## Mg/Nb co-doped tetragonal ZrO2 (P42/nmc) with 3.12% Mg and 6.25% Nb on the cation sites, zero external stress, random alloy modelled by one Zr29Nb2MgO64 SQS
HSE06 results
remark: not checked against measurements
shortest pseudocubic lattice parameter: 5.065 Å
intermediate-length cell edge in the pseudocubic setting: 5.065 Å
max(apc, bpc, cpc): 5.206 Å

## tetragonal (P42/nmc) Hf0.5Zr0.5O2 with Y on 6.25% of the cation sites and compensating vacancies on 1.56% of the O sites, clamped to the polar phase's (111) plane at -2% biaxial strain, in its own lowest orientation, one quasi-random Hf15Zr15Y2O63 cell
PBEsol results
remark: not checked against measurements; the tetragonal cell is distorted, and is tetragonal only on average
shortest pseudocubic lattice parameter: 5.075 Å
intermediate-length cell edge in the pseudocubic setting: 5.077 Å
max(apc, bpc, cpc): 5.186 Å

## tetragonal P42/nmc HfO2 with Sn substituting 3.12% of the cations, zero external stress, random alloy modelled by one Hf31SnO64 SQS
r2SCAN+rVV10 results
remark: not checked against measurements
shortest pseudocubic lattice parameter: 5.048 Å
intermediate-length cell edge in the pseudocubic setting: 5.048 Å
max(apc, bpc, cpc): 5.184 Å

## aluminum and scandium co-doped monoclinic Hf0.5Zr0.5O2 (P21/c) on 3.12% and 3.12% of cation sites respectively, with 1.56% of O sites vacant for charge compensation, zero external stress, random alloy modelled by one Hf15Zr15AlScO63 SQS
HSE06 results
remark: not checked against measurements
shortest pseudocubic lattice parameter: 5.138 Å
intermediate-length cell edge in the pseudocubic setting: 5.173 Å
max(apc, bpc, cpc): 5.291 Å